DFT results

Within RPBE//rev-vdW-DF2, the reaction Zr(CH3)Cp2Cl* + H* → ZrCp2Cl* + CH4* on Al-terminated D023-ZrAl3(110) (remark: a lower minimum lies just before the saddle) is found to have an activation energy relative to the separately adsorbed reactants of 0.90 eV.
Within r²SCAN+rVV10, a Cl atom (bonded to Si; Cl-Si 2.09 Å; one of 2 alike) of intact adsorbed Si2Cl6 on bare GaN(10-10) surface (adsorbate coverage of 1.01 per nm²) (remark: partly dissociated, with a bond stretched by over 18%; at best metastable, as a reacted form is lower) is found to have a height h above the top non-H atom of the adsorbate-free slab of 3.2 Å.
solid B3N3Cl6 (SMILES ClB1N(Cl)B(Cl)N(Cl)B(Cl)N1Cl) (molecular crystal, space group R3, 1 formula unit per primitive cell) was studied in rev-vdW-DF2, where its mean B–Cl bond distance equals 1.748 Å, its mean B–N bond distance equals 1.443 Å, its nearest Cl–B distance between neighboring molecules equals 3.47 Å, its nearest Cl–Cl distance between neighbouring molecules equals 3.47 Å and its nearest Cl–N distance between neighboring molecules equals 3.50 Å.
a dangling bond on a Ga atom bonded to three N, with S added, near the interface of SiO2 on the polar orientations of GaN (in the GaN, 0.7 Å away from interface 1 with SiO2, gallium face (0001)) was studied in HSE06 (remark: one site in one model; the site was built around H, so may be tight; a lower structure may be missing; the passivant also bonds to other atoms; not checked against measurements), where its binding energy of S relative to a free S atom (positive if bound), charge state +1 before and after binding equals 2.67 eV, its binding energy of S relative to a free S atom (positive if bound), charge state 0 before and after binding equals 3.46 eV, its binding energy of S relative to a free S atom (positive if bound), charge state -1 before and after binding equals 5.57 eV, its sulfur binding energy referenced to the free atom (Fermi energy at the GaN valence-band maximum, positive if favourable) equals 2.67 eV, its S binding energy relative to the gas-phase atom (positive when bound, E_F midway between the VBM and CBM of GaN) equals 2.67 eV and its S removal energy referenced to the free atom at E_F = E_v + E_g of GaN (positive if bound) equals 5.02 eV.